First-principles data

With AM05, we obtain for SnCdSSe in P2/m a cell volume per atom of 24 Å^3/atom.

Calculations on nickel indium tin antimonide (Ni₄InSn₂Sb) in Pmm2, No. 25 with hybrid DFT (HSE06) yield a cell volume per atom of 16 Å^3/atom.

With rev-vdW-DF2, we obtain for P2AsSe2 in C2/m a cell volume per atom of 22 Å^3/atom.

Calculations on Ge₆Se₅Te in C2/m, No. 12 (at 2 GPa) with DFT (r2SCAN) yield a cell volume per atom of 23 Å^3/atom.